[DFT (r2SCAN)] Mg8Cu2Ag (space group C2/m, No. 12): partial DOS of Cu 3d states at EF per eV and Cu atom = 0.051, partial DOS of Ag 4d states at EF per eV and Ag atom = 0.023
[DFT (r2SCAN)] RhIr2Cu (space group C2/m): partial DOS of Rh 4d states at EF per eV and Rh atom = 0.83, partial DOS of Ir 5d states at EF per eV and Ir atom = 0.77, partial DOS of Cu 3d states at EF per eV and Cu atom = 0.26
[DFT (r2SCAN)] Ca2Rh5GaGe2 (space group P4/mbm, No. 127): partial DOS of Ca 3d states at EF per eV and Ca atom = 0.13, partial DOS of Rh 4d states at EF per eV and Rh atom = 0.41, partial DOS of Ga 4s states at EF per eV and Ga atom = 0.018, partial DOS of Ga 4p states at EF per eV and Ga atom = 0.31, partial DOS of Ge 4s states at EF per eV and Ge atom = 0.023, partial DOS of Ge 4p states at EF per eV and Ge atom = 0.18
[DFT (r2SCAN)] MnCo3As4 (space group P2/m, No. 10): partial DOS of Mn 3d states at EF per eV and Mn atom = 0.31, partial DOS of Co 3d states at EF per eV and Co atom = 0.53, partial DOS of As 4s states at EF per eV and As atom = 0.043, partial DOS of As 4p states at EF per eV and As atom = 0.25
[DFT (r2SCAN)] Rb2Au3 (space group Immm): partial DOS of Au 5d states at EF per eV and Au atom = 0.038
[DFT (r2SCAN)] Hf2CoP (space group P21/m, No. 11): partial DOS of Hf 5d states at EF per eV and Hf atom = 0.62, partial DOS of Co 3d states at EF per eV and Co atom = 0.74, partial DOS of P 3p states at EF per eV and P atom = 0.15
[DFT (r2SCAN)] In3Ga3Bi (space group R-3, No. 148): partial DOS of In 5s states at EF per eV and In atom = 0.13, partial DOS of In 5p states at EF per eV and In atom = 0.26, partial DOS of Ga 4s states at EF per eV and Ga atom = 0.10, partial DOS of Ga 4p states at EF per eV and Ga atom = 0.30, partial DOS of Bi 6s states at EF per eV and Bi atom = 0.041, partial DOS of Bi 6p states at EF per eV and Bi atom = 0.46
[DFT (r2SCAN)] Fe5Al (space group Cmmm, No. 65): partial DOS of Fe 3d states at EF per eV and Fe atom = 0.49, partial DOS of Al 3p states at EF per eV and Al atom = 0.23
[DFT (r2SCAN)] Ba3PtGe3 (space group C2/m, No. 12): partial DOS of Ba 5d states at EF per eV and Ba atom = 0.31, partial DOS of Pt 5d states at EF per eV and Pt atom = 0.26, partial DOS of Ge 4s states at EF per eV and Ge atom = 0.015, partial DOS of Ge 4p states at EF per eV and Ge atom = 0.36
[DFT (r2SCAN)] NiIrGe2 (space group P21/m): partial DOS of Ni 3d states at EF per eV and Ni atom = 0.22, partial DOS of Ir 5d states at EF per eV and Ir atom = 0.22, partial DOS of Ge 4s states at EF per eV and Ge atom = 0.025, partial DOS of Ge 4p states at EF per eV and Ge atom = 0.15
[DFT (r2SCAN)] YbSnTeO6 (space group P312, No. 149): partial DOS of O 2p states at EF per eV and O atom = 0.050
[DFT (r2SCAN)] VPd5Pt6 (space group Cmmm, No. 65): partial DOS of V 3d states at EF per eV and V atom = 0.77, partial DOS of Pd 4d states at EF per eV and Pd atom = 1.10, partial DOS of Pt 5d states at EF per eV and Pt atom = 1.06
[DFT (r2SCAN)] YMnSi2 (space group Cmcm, No. 63): partial DOS of Y 4d states at EF per eV and Y atom = 0.33, partial DOS of Mn 3d states at EF per eV and Mn atom = 0.43, partial DOS of Si 3p states at EF per eV and Si atom = 0.10
[DFT (r2SCAN)] Mg2Ir2Sn (space group C2/c, No. 15): partial DOS of Ir 5d states at EF per eV and Ir atom = 0.29, partial DOS of Sn 5s states at EF per eV and Sn atom = 0.013, partial DOS of Sn 5p states at EF per eV and Sn atom = 0.18
[DFT (r2SCAN)] Ti5VSe10 (space group P-1, No. 2): partial DOS of Ti 3d states at EF per eV and Ti atom = 0.79, partial DOS of V 3d states at EF per eV and V atom = 0.32, partial DOS of Se 4p states at EF per eV and Se atom = 0.064
[DFT (r2SCAN)] TaCrIr2 (space group I4/mmm, No. 139): partial DOS of Ta 5d states at EF per eV and Ta atom = 0.52, partial DOS of Cr 3d states at EF per eV and Cr atom = 1.10, partial DOS of Ir 5d states at EF per eV and Ir atom = 0.41
[DFT (r2SCAN)] ScCu2Si3 (space group C2/m, No. 12): partial DOS of Sc 3d states at EF per eV and Sc atom = 0.46, partial DOS of Cu 3d states at EF per eV and Cu atom = 0.084, partial DOS of Si 3p states at EF per eV and Si atom = 0.17
[DFT (r2SCAN)] PtIn4Ga (space group I41/amd): partial DOS of Pt 5d states at EF per eV and Pt atom = 0.18, partial DOS of In 5s states at EF per eV and In atom = 0.11, partial DOS of In 5p states at EF per eV and In atom = 0.24, partial DOS of Ga 4s states at EF per eV and Ga atom = 0.044, partial DOS of Ga 4p states at EF per eV and Ga atom = 0.29
[DFT (r2SCAN)] Ag8Zn2Sn (space group C2/m, No. 12): partial DOS of Ag 4d states at EF per eV and Ag atom = 0.037, partial DOS of Zn 3d states at EF per eV and Zn atom = 0.003, partial DOS of Sn 5s states at EF per eV and Sn atom = 0.074, partial DOS of Sn 5p states at EF per eV and Sn atom = 0.60
[DFT (r2SCAN)] LaCu2Ge2 (space group P4/nmm, No. 129): partial DOS of La 5d states at EF per eV and La atom = 0.46, partial DOS of La 4f states at EF per eV and La atom = 0.092, partial DOS of Cu 3d states at EF per eV and Cu atom = 0.14, partial DOS of Ge 4s states at EF per eV and Ge atom = 0.038, partial DOS of Ge 4p states at EF per eV and Ge atom = 0.39
[DFT (r2SCAN)] Sc5HfGa3 (space group P63/mcm): partial DOS of Sc 3d states at EF per eV and Sc atom = 0.99, partial DOS of Hf 5d states at EF per eV and Hf atom = 1.11, partial DOS of Ga 4s states at EF per eV and Ga atom = 0.010, partial DOS of Ga 4p states at EF per eV and Ga atom = 0.18
[DFT (r2SCAN)] Cr2CoNi (space group Pmmm, No. 47): partial DOS of Cr 3d states at EF per eV and Cr atom = 0.87, partial DOS of Co 3d states at EF per eV and Co atom = 0.96, partial DOS of Ni 3d states at EF per eV and Ni atom = 0.71
[DFT (r2SCAN)] Mg3In4 (space group I4/mmm, No. 139): partial DOS of In 5s states at EF per eV and In atom = 0.13, partial DOS of In 5p states at EF per eV and In atom = 0.40
[DFT (r2SCAN)] Ca2YSn9 (space group P4/mmm): partial DOS of Ca 3d states at EF per eV and Ca atom = 0.23, partial DOS of Y 4d states at EF per eV and Y atom = 0.46, partial DOS of Sn 5s states at EF per eV and Sn atom = 0.061, partial DOS of Sn 5p states at EF per eV and Sn atom = 0.32
[DFT (r2SCAN)] HfMoAl6 (space group P4/mmm, No. 123): partial DOS of Hf 5d states at EF per eV and Hf atom = 0.72, partial DOS of Mo 4d states at EF per eV and Mo atom = 0.77, partial DOS of Al 3p states at EF per eV and Al atom = 0.12
[DFT (r2SCAN)] YNb2Ge2 (space group I4/mmm, No. 139): partial DOS of Y 4d states at EF per eV and Y atom = 0.53, partial DOS of Nb 4d states at EF per eV and Nb atom = 0.42, partial DOS of Ge 4s states at EF per eV and Ge atom = 0.003, partial DOS of Ge 4p states at EF per eV and Ge atom = 0.056
[r2SCAN+rVV10] beta-Po: partial DOS of Po 6p states at EF per eV and Po atom = 0.53
[DFT (r2SCAN)] LaY2Ni4In2 (space group C2/m, No. 12): partial DOS of La 5d states at EF per eV and La atom = 0.79, partial DOS of La 4f states at EF per eV and La atom = 0.075, partial DOS of Y 4d states at EF per eV and Y atom = 0.64, partial DOS of Ni 3d states at EF per eV and Ni atom = 0.58, partial DOS of In 5s states at EF per eV and In atom = 0.031, partial DOS of In 5p states at EF per eV and In atom = 0.60
[r2SCAN+rVV10] La6P2TeSe3 (space group C2/m, No. 12): partial DOS of La 5d states at EF per eV and La atom = 0.57, partial DOS of La 4f states at EF per eV and La atom = 0.11, partial DOS of P 3p states at EF per eV and P atom = 0.057, partial DOS of Te 5s states at EF per eV and Te atom = 0.002, partial DOS of Te 5p states at EF per eV and Te atom = 0.048, partial DOS of Se 4p states at EF per eV and Se atom = 0.054
[DFT (r2SCAN)] Ca2Pt4Zn3Ge (space group P-4m2): partial DOS of Ca 3d states at EF per eV and Ca atom = 0.25, partial DOS of Pt 5d states at EF per eV and Pt atom = 0.20, partial DOS of Zn 3d states at EF per eV and Zn atom = 0.010, partial DOS of Ge 4s states at EF per eV and Ge atom = 0.052, partial DOS of Ge 4p states at EF per eV and Ge atom = 0.67
[DFT (r2SCAN)] V4FeNi5 (space group P4/mmm, No. 123): partial DOS of V 3d states at EF per eV and V atom = 0.98, partial DOS of Fe 3d states at EF per eV and Fe atom = 0.53, partial DOS of Ni 3d states at EF per eV and Ni atom = 0.47
[DFT (r2SCAN)] MnPdAu2 (space group I-4m2, No. 119): partial DOS of Mn 3d states at EF per eV and Mn atom = 0.23, partial DOS of Pd 4d states at EF per eV and Pd atom = 0.14, partial DOS of Au 5d states at EF per eV and Au atom = 0.054